Relaxed structures from a DFT study of Pd on Si's site at the Lomer edge dislocation in Si (Fd-3m)

They can include metastable forms and reference structures, such as a clean host or a free molecule. Learned potentials proposed many of the starting structures, and made any amorphous part.

The defect in the dipole's cell (PdSi559), relaxed in r2SCAN:
560
Lattice="19.118 -19.3038 -1.9265 19.1181 19.3038 1.9234 0 0 15.3992" pbc="T T T"
Si 19.194 -17.25 -0.001
Si 21.211 -15.867 -0.002
Si 17.385 -15.843 -0.001
Si 15.89 -11.676 0.001
Si 19.623 -11.74 -0.003
Si 23.466 -11.733 -0.003
Si 12.119 -11.558 -0.005
Si 25.447 -10.369 -0.003
Si 10.194 -10.288 0.002
Si 14.044 -10.294 -0.002
Si 17.78 -10.317 -0.001
Si 21.547 -10.346 -0.004
Si 8.273 -6.473 -0.004
Si 12.114 -6.472 -0.004
Si 15.823 -6.312 -0.007
Si 19.53 -6.193 -0.003
Si 23.397 -6.163 -0.004
Si 27.351 -6.031 -0.003
Si 31.273 -6.031 -0.003
Si 10.193 -5.237 -0.003
Si 6.491 -5.022 -0.003
Si 13.897 -5.022 -0.003
Si 17.576 -4.817 -0.005
Si 21.395 -4.805 -0.003
Si 25.29 -4.734 -0.005
Si 33.334 -4.735 -0.005
Si 29.312 -4.565 -0.004
Si 9.002 -1.241 -0.002
Si 11.385 -1.242 -0.002
Si 5.406 -0.763 -0.002
Si 14.98 -0.762 -0.003
Si 1.532 -0.706 -0.003
Si 18.855 -0.706 -0.004
Si 22.732 -0.66 -0.005
Si 35.893 -0.66 -0.006
Si 26.676 -0.514 -0.009
Si 31.949 -0.515 -0.009
Si 18.848 -18.594 1.924
Si 17.577 -14.485 1.923
Si 21.392 -14.496 1.922
Si 19.529 -13.106 1.923
Si 23.394 -13.135 1.922
Si 15.826 -12.99 1.925
Si 10.194 -9.006 1.925
Si 14.049 -9.003 1.92
Si 17.782 -8.981 1.923
Si 21.55 -8.954 1.921
Si 25.448 -8.933 1.921
Si 29.312 -8.926 1.921
Si 8.262 -7.742 1.924
Si 12.125 -7.742 1.924
Si 15.893 -7.618 1.921
Si 19.627 -7.56 1.922
Si 23.469 -7.568 1.92
Si 27.375 -7.482 1.92
Si 10.193 -3.991 1.922
Si 6.582 -3.72 1.922
Si 13.805 -3.72 1.921
Si 17.389 -3.459 1.92
Si 21.219 -3.432 1.92
Si 25.168 -3.333 1.916
Si 33.457 -3.334 1.917
Si 29.313 -3.103 1.921
Si 8.504 -2.476 1.922
Si 11.882 -2.476 1.923
Si 4.984 -2.097 1.923
Si 15.403 -2.096 1.922
Si 19.2 -2.052 1.921
Si 23.06 -2.015 1.92
Si 35.564 -2.015 1.919
Si 27.064 -1.881 1.916
Si 31.561 -1.881 1.916
Si 7.937 1.896 1.924
Si 12.45 1.896 1.924
Si 3.934 2.022 1.924
Si 16.453 2.022 1.923
Si 20.312 2.054 1.924
Si 24.109 2.099 1.927
Si 34.517 2.1 1.925
Si 27.616 2.466 1.945
Si 31.009 2.466 1.947
Si 10.193 3.111 1.923
Si 6.041 3.343 1.924
Si 14.346 3.342 1.924
Si 18.295 3.437 1.923
Si 22.121 3.46 1.925
Si 25.703 3.723 1.928
Si 32.922 3.723 1.928
Si 8.256 7.484 1.923
Si 12.132 7.483 1.923
Si 16.04 7.57 1.923
Si 19.884 7.562 1.922
Si 23.616 7.627 1.925
Si 27.388 7.745 1.918
Si 10.194 8.927 1.923
Si 14.059 8.934 1.923
Si 17.958 8.956 1.923
Si 21.726 8.987 1.923
Si 25.462 9.008 1.922
Si 23.683 12.992 1.917
Si 16.109 13.14 1.923
Si 19.975 13.11 1.922
Si 18.111 14.499 1.922
Si 21.929 14.486 1.92
Si 29.313 3.958 2.107
Si 19.197 -17.249 3.848
Si 21.214 -15.866 3.848
Si 17.388 -15.842 3.848
Si 15.894 -11.676 3.849
Si 19.627 -11.738 3.848
Si 23.468 -11.732 3.847
Si 12.137 -11.537 3.849
Si 25.448 -10.368 3.847
Si 10.194 -10.287 3.849
Si 14.058 -10.279 3.849
Si 17.784 -10.316 3.848
Si 21.551 -10.344 3.847
Si 8.272 -6.467 3.849
Si 12.115 -6.467 3.848
Si 15.825 -6.307 3.848
Si 19.531 -6.192 3.846
Si 23.397 -6.165 3.844
Si 27.35 -6.034 3.845
Si 31.274 -6.035 3.845
Si 10.193 -5.234 3.848
Si 6.489 -5.019 3.849
Si 13.898 -5.019 3.848
Si 17.578 -4.814 3.847
Si 21.396 -4.804 3.846
Si 25.289 -4.737 3.842
Si 33.335 -4.738 3.842
Si 29.312 -4.572 3.844
Si 9.002 -1.244 3.848
Si 11.385 -1.244 3.849
Si 5.409 -0.766 3.849
Si 14.977 -0.765 3.848
Si 1.539 -0.711 3.849
Si 18.849 -0.711 3.848
Si 22.722 -0.668 3.849
Si 35.903 -0.668 3.847
Si 7.544 0.545 3.849
Si 12.842 0.545 3.849
Si 3.602 0.668 3.849
Si 16.785 0.668 3.848
Si 20.658 0.71 3.848
Si 34.095 0.764 3.849
Si 10.194 4.572 3.849
Si 6.168 4.741 3.849
Si 14.219 4.741 3.849
Si 18.114 4.808 3.848
Si 21.929 4.818 3.849
Si 8.231 6.036 3.849
Si 12.156 6.036 3.849
Si 16.111 6.168 3.849
Si 19.977 6.197 3.849
Si 23.68 6.313 3.849
Si 17.956 10.348 3.847
Si 21.724 10.323 3.847
Si 25.457 10.299 3.843
Si 14.058 10.37 3.848
Si 16.037 11.735 3.847
Si 19.878 11.743 3.848
Si 23.612 11.685 3.845
Si 12.131 11.822 3.847
Si 22.115 15.844 3.845
Si 18.287 15.872 3.846
Si 20.305 17.252 3.846
Si 26.659 -0.558 3.854
Si 31.967 -0.558 3.854
Si 24.53 0.763 3.85
Si 28.118 1.221 3.857
Si 30.506 1.221 3.858
Si 25.608 5.026 3.851
Si 33.017 5.026 3.851
Si 29.313 5.275 3.931
Si 27.382 6.485 3.853
Si 31.243 6.485 3.852
Si 18.847 -18.593 5.773
Si 17.577 -14.485 5.772
Si 21.392 -14.495 5.773
Si 19.529 -13.106 5.772
Si 23.394 -13.135 5.772
Si 15.826 -12.99 5.772
Si 10.194 -9.006 5.772
Si 14.049 -9.003 5.778
Si 17.783 -8.979 5.773
Si 21.551 -8.952 5.773
Si 25.448 -8.932 5.772
Si 29.312 -8.925 5.772
Si 8.261 -7.742 5.774
Si 12.125 -7.741 5.773
Si 15.894 -7.618 5.776
Si 19.628 -7.558 5.773
Si 23.47 -7.565 5.772
Si 27.375 -7.481 5.772
Si 10.193 -3.991 5.775
Si 6.583 -3.721 5.775
Si 13.805 -3.721 5.775
Si 17.387 -3.461 5.775
Si 21.215 -3.437 5.773
Si 25.159 -3.35 5.772
Si 33.467 -3.351 5.772
Si 29.313 -3.118 5.772
Si 8.505 -2.476 5.774
Si 11.882 -2.477 5.775
Si 4.985 -2.098 5.775
Si 15.401 -2.097 5.774
Si 19.197 -2.054 5.774
Si 23.055 -2.022 5.773
Si 35.568 -2.022 5.772
Si 27.054 -1.912 5.772
Si 31.571 -1.912 5.772
Si 7.937 1.896 5.774
Si 12.449 1.896 5.774
Si 3.936 2.022 5.774
Si 16.452 2.022 5.773
Si 20.309 2.054 5.773
Si 24.105 2.098 5.773
Si 34.52 2.099 5.772
Si 27.619 2.47 5.772
Si 31.005 2.469 5.773
Si 10.193 3.111 5.774
Si 6.042 3.344 5.774
Si 14.344 3.343 5.774
Si 18.292 3.438 5.773
Si 22.118 3.461 5.773
Si 25.702 3.721 5.772
Si 32.923 3.721 5.772
Si 29.313 3.976 5.773
Si 8.257 7.484 5.774
Si 12.131 7.484 5.774
Si 16.038 7.571 5.774
Si 19.879 7.565 5.773
Si 23.612 7.628 5.772
Si 27.369 7.766 5.772
Si 10.194 8.928 5.774
Si 14.057 8.936 5.774
Si 17.955 8.959 5.774
Si 21.722 8.988 5.773
Si 25.447 9.025 5.773
Si 23.68 12.996 5.771
Si 16.11 13.138 5.77
Si 19.974 13.112 5.772
Si 18.11 14.5 5.771
Si 21.927 14.489 5.772
Si 29.312 5.275 7.615
Si 19.194 -17.249 7.697
Si 21.211 -15.866 7.698
Si 17.385 -15.842 7.697
Si 15.89 -11.676 7.696
Si 19.623 -11.739 7.698
Si 23.466 -11.732 7.698
Si 12.118 -11.558 7.703
Si 25.447 -10.368 7.698
Si 10.194 -10.288 7.695
Si 14.044 -10.294 7.699
Si 17.78 -10.316 7.697
Si 21.548 -10.345 7.698
Si 8.273 -6.472 7.702
Si 12.114 -6.472 7.701
Si 15.823 -6.312 7.705
Si 19.53 -6.192 7.699
Si 23.397 -6.164 7.701
Si 27.35 -6.034 7.699
Si 31.274 -6.034 7.699
Si 10.193 -5.237 7.7
Si 6.49 -5.022 7.701
Si 13.897 -5.022 7.7
Si 17.576 -4.816 7.701
Si 21.395 -4.804 7.7
Si 25.289 -4.737 7.703
Si 33.335 -4.738 7.703
Si 29.312 -4.572 7.701
Si 9.002 -1.242 7.699
Si 11.385 -1.243 7.699
Si 5.409 -0.764 7.7
Si 14.977 -0.764 7.699
Si 1.538 -0.709 7.7
Si 18.849 -0.709 7.698
Si 22.722 -0.668 7.697
Si 35.902 -0.667 7.696
Si 26.659 -0.558 7.691
Si 31.967 -0.558 7.69
Si 7.544 0.546 7.699
Si 12.842 0.546 7.699
Si 3.602 0.669 7.699
Si 16.785 0.669 7.698
Si 20.659 0.711 7.697
Si 24.53 0.763 7.696
Si 34.095 0.764 7.695
Si 28.118 1.222 7.686
Si 30.506 1.221 7.688
Si 10.193 4.573 7.699
Si 6.168 4.742 7.699
Si 14.219 4.741 7.699
Si 18.113 4.808 7.698
Si 21.929 4.818 7.698
Si 25.607 5.026 7.694
Si 33.017 5.026 7.694
Si 8.231 6.036 7.699
Si 12.156 6.036 7.699
Si 16.111 6.168 7.699
Si 19.977 6.197 7.698
Si 23.68 6.314 7.696
Si 27.382 6.485 7.692
Si 31.242 6.485 7.692
Si 21.723 10.325 7.698
Si 25.456 10.301 7.701
Si 14.057 10.371 7.699
Si 17.955 10.35 7.699
Si 16.036 11.738 7.699
Si 19.877 11.745 7.698
Si 23.611 11.687 7.699
Si 12.131 11.823 7.699
Si 22.118 15.842 7.7
Si 18.291 15.867 7.699
Si 20.308 17.249 7.699
Si 29.312 3.959 9.439
Si 18.837 -18.591 9.623
Si 17.567 -14.486 9.622
Si 21.386 -14.496 9.623
Si 19.523 -13.108 9.623
Si 23.39 -13.136 9.623
Si 15.82 -12.988 9.619
Si 10.194 -9.018 9.626
Si 14.04 -9.023 9.632
Si 17.779 -8.983 9.624
Si 21.549 -8.954 9.623
Si 25.448 -8.933 9.623
Si 29.312 -8.926 9.623
Si 8.264 -7.75 9.626
Si 12.123 -7.75 9.625
Si 15.884 -7.631 9.628
Si 19.624 -7.561 9.623
Si 23.468 -7.568 9.624
Si 27.375 -7.482 9.624
Si 10.193 -3.99 9.624
Si 6.582 -3.72 9.625
Si 13.805 -3.72 9.624
Si 17.39 -3.457 9.625
Si 21.219 -3.432 9.625
Si 25.168 -3.333 9.628
Si 33.457 -3.333 9.628
Si 29.313 -3.103 9.623
Si 8.504 -2.475 9.624
Si 11.882 -2.476 9.624
Si 4.984 -2.097 9.625
Si 15.403 -2.096 9.624
Si 19.2 -2.051 9.625
Si 23.06 -2.015 9.625
Si 35.563 -2.015 9.624
Si 27.064 -1.881 9.629
Si 31.561 -1.881 9.629
Si 7.937 1.897 9.624
Si 12.45 1.896 9.624
Si 3.934 2.022 9.624
Si 16.454 2.023 9.623
Si 20.313 2.055 9.622
Si 24.108 2.099 9.619
Si 34.517 2.1 9.618
Si 27.616 2.467 9.598
Si 31.009 2.466 9.599
Si 10.193 3.111 9.624
Si 6.041 3.344 9.624
Si 14.346 3.343 9.624
Si 18.295 3.438 9.623
Si 22.121 3.461 9.622
Si 25.702 3.723 9.616
Si 32.922 3.724 9.616
Si 8.256 7.484 9.624
Si 12.131 7.484 9.624
Si 16.039 7.57 9.624
Si 19.883 7.564 9.624
Si 23.615 7.628 9.62
Si 27.387 7.747 9.625
Si 10.194 8.928 9.624
Si 14.058 8.935 9.624
Si 17.957 8.957 9.624
Si 21.725 8.988 9.622
Si 25.461 9.01 9.622
Si 23.682 12.992 9.629
Si 16.11 13.139 9.627
Si 19.975 13.111 9.625
Si 18.111 14.5 9.626
Si 21.929 14.487 9.627
Si 29.311 5.129 11.329
Si 19.15 -17.241 11.547
Si 21.187 -15.866 11.547
Si 17.327 -15.835 11.547
Si 15.886 -11.682 11.548
Si 19.621 -11.74 11.548
Si 23.465 -11.733 11.547
Si 12.093 -11.61 11.548
Si 25.446 -10.369 11.547
Si 14.019 -10.328 11.548
Si 17.775 -10.32 11.548
Si 21.546 -10.346 11.547
Si 8.273 -6.472 11.549
Si 12.114 -6.472 11.548
Si 15.823 -6.311 11.548
Si 19.53 -6.193 11.547
Si 23.397 -6.163 11.548
Si 27.351 -6.031 11.548
Si 31.273 -6.031 11.548
Si 10.193 -5.237 11.548
Si 6.491 -5.023 11.549
Si 13.896 -5.022 11.548
Si 17.576 -4.817 11.548
Si 21.395 -4.805 11.548
Si 25.29 -4.734 11.549
Si 33.334 -4.735 11.549
Si 29.312 -4.565 11.548
Si 9.002 -1.241 11.548
Si 11.385 -1.241 11.549
Si 5.406 -0.763 11.55
Si 14.98 -0.762 11.548
Si 18.856 -0.706 11.549
Si 35.893 -0.659 11.55
Si 7.542 0.546 11.549
Si 12.844 0.546 11.548
Si 3.597 0.669 11.549
Si 16.79 0.669 11.548
Si 20.668 0.713 11.547
Si 24.544 0.771 11.546
Si 34.081 0.772 11.545
Si 10.193 4.573 11.548
Si 6.165 4.742 11.549
Si 14.222 4.741 11.549
Si 18.119 4.808 11.549
Si 21.94 4.817 11.548
Si 25.614 5.035 11.535
Si 33.01 5.034 11.535
Si 8.23 6.036 11.549
Si 12.157 6.036 11.549
Si 16.115 6.167 11.549
Si 19.984 6.195 11.549
Si 23.685 6.315 11.543
Si 27.431 6.432 11.531
Si 31.192 6.431 11.532
Si 17.957 10.348 11.55
Si 21.726 10.321 11.548
Si 14.058 10.371 11.549
Si 19.881 11.742 11.549
Si 22.115 15.846 11.55
Si 20.305 17.253 11.55
Si 1.532 -0.705 11.551
Si 22.732 -0.66 11.551
Si 26.676 -0.515 11.553
Si 31.949 -0.514 11.554
Si 28.133 1.287 11.551
Si 30.492 1.287 11.553
Si 25.466 10.28 11.556
Si 16.038 11.735 11.551
Si 23.622 11.673 11.552
Si 12.131 11.822 11.55
Si 18.287 15.872 11.551
Si 18.837 -18.591 13.472
Si 17.567 -14.486 13.473
Si 21.387 -14.496 13.471
Si 19.523 -13.109 13.471
Si 23.39 -13.136 13.471
Si 15.821 -12.989 13.477
Si 10.194 -9.018 13.47
Si 14.04 -9.023 13.464
Si 17.779 -8.983 13.472
Si 21.549 -8.954 13.472
Si 25.448 -8.932 13.472
Si 29.312 -8.925 13.472
Si 8.264 -7.75 13.472
Si 12.123 -7.75 13.471
Si 15.884 -7.631 13.468
Si 19.624 -7.561 13.472
Si 23.468 -7.568 13.472
Si 27.375 -7.48 13.472
Si 10.193 -3.99 13.473
Si 6.582 -3.72 13.473
Si 13.805 -3.72 13.472
Si 17.39 -3.458 13.471
Si 21.218 -3.433 13.472
Si 25.169 -3.331 13.472
Si 33.456 -3.332 13.472
Si 29.313 -3.099 13.472
Si 8.505 -2.475 13.473
Si 11.882 -2.476 13.473
Si 4.984 -2.098 13.474
Si 15.403 -2.097 13.472
Si 19.2 -2.052 13.472
Si 23.06 -2.017 13.472
Si 35.564 -2.017 13.471
Si 27.062 -1.877 13.472
Si 31.563 -1.878 13.472
Si 7.932 1.897 13.473
Si 12.455 1.897 13.473
Si 3.917 2.025 13.474
Si 16.471 2.025 13.473
Si 20.356 2.062 13.473
Si 24.203 2.116 13.472
Si 34.423 2.117 13.471
Si 27.808 2.607 13.471
Si 30.817 2.607 13.474
Si 10.193 3.112 13.473
Si 6.032 3.344 13.473
Si 14.355 3.343 13.473
Si 18.319 3.438 13.473
Si 22.18 3.467 13.473
Si 25.807 3.766 13.472
Si 32.819 3.767 13.472
Pd 29.313 4.354 13.473
Si 8.256 7.484 13.474
Si 12.132 7.484 13.474
Si 16.041 7.57 13.474
Si 19.886 7.563 13.473
Si 23.62 7.621 13.472
Si 27.412 7.694 13.472
Si 10.194 8.927 13.474
Si 14.059 8.935 13.474
Si 17.96 8.956 13.474
Si 21.73 8.984 13.473
Si 25.487 8.975 13.472
Si 29.312 8.999 13.472
Si 23.682 12.992 13.472
Si 16.109 13.14 13.475
Si 19.975 13.11 13.473
Si 18.111 14.499 13.474
Si 21.928 14.486 13.473
Si 7.542 0.546 15.398
Si 12.844 0.546 15.398
Si 3.597 0.669 15.398
Si 16.79 0.669 15.397
Si 20.668 0.713 15.397
Si 24.544 0.771 15.399
Si 34.081 0.772 15.398
Si 28.133 1.287 15.391
Si 30.492 1.286 15.393
Si 10.194 4.573 15.398
Si 6.165 4.741 15.398
Si 14.222 4.74 15.398
Si 18.12 4.807 15.397
Si 21.94 4.816 15.398
Si 25.615 5.034 15.408
Si 33.01 5.034 15.408
Si 8.23 6.035 15.398
Si 12.157 6.035 15.398
Si 16.115 6.166 15.398
Si 19.984 6.194 15.397
Si 23.686 6.315 15.401
Si 27.432 6.43 15.411
Si 31.193 6.431 15.411
Si 17.957 10.348 15.398
Si 21.726 10.321 15.396
Si 25.466 10.28 15.388
Si 14.058 10.371 15.398
Si 16.038 11.735 15.398
Si 19.88 11.742 15.397
Si 23.622 11.673 15.392
Si 12.131 11.823 15.398
Si 22.115 15.845 15.397
Si 18.287 15.871 15.398
Si 20.305 17.251 15.397
Si 29.314 5.128 15.616
